TiPt₄S₄Se₆ in P3m1, neutral Ti self-interstitial (Tiᵢ), 45 atoms per supercell, pure elements as reference by rev-vdW-DF2 => ΔEf -1.74 eV